## Sr2TaNbO6 (P4/mmm, no. 123), neutral Ta self-interstitial, 30-atom supercell, referenced to the pure elements
PBEsol results
energy of formation: 7.20 eV

## CrSb3S8 (R-3m, no. 166), neutral S vacancy (next to 3 Sb), 24-atom supercell, referenced to the pure elements
r2SCAN+rVV10 results
remark: doubtful: it includes the strain energy of another functional's geometry
energy of formation: 1.07 eV

## La3Al4Si6 (P-3m1, no. 164), neutral La vacancy (12-fold site), 52-atom supercell, referenced to the pure elements
rev-vdW-DF2 results
remark: doubtful: it includes the strain energy of another functional's geometry
energy of formation: 3.84 eV

## Ti2FeCoSb2 (I-42d, no. 122), neutral C interstitial defect, 24-atom supercell, referenced to the pure elements
PBEsol results
energy of formation: 1.55 eV

## Ti2WPd3Ge3 (Amm2), neutral Pd vacancy (site 1 of 2), 36-atom cell, from the pure elements
PET-MAD-S 1.6 (machine-learned potential) results
energy of formation: 1.31 eV

## MoPtPdNi (P4mm), neutral Mo vacancy, 32-atom cell, from the pure elements
PBEsol results
energy of formation: 2.52 eV

## TaNbW2Se8 (P3m1, no. 156), neutral W vacancy (site 1 of 2), 36-atom supercell, referenced to the pure elements
HSE06 results
remark: doubtful: it includes the strain energy of another functional's geometry
energy of formation: 5.67 eV

## TiNbWAl (F-43m, no. 216), neutral W on the Ti site, 32-atom supercell, referenced to the pure elements
PET-OMAD-S (machine-learned potential) results
energy of formation: 0.99 eV